TiNiAl2(110) slab in P4/mmm, 4.0 Å thick by r2SCAN => average DOS within approximately ±0.2 eV of the Fermi level 0.402 states/eV per atom, spin polarization near the Fermi level -13.27 %, maximum site-projected spin moment 0.752 μB
Y4Ni2InSn4 in P-1 by r2SCAN => a 4.541 Å, unit cell dimension b 7.409 Å, lattice parameter c 8.331 Å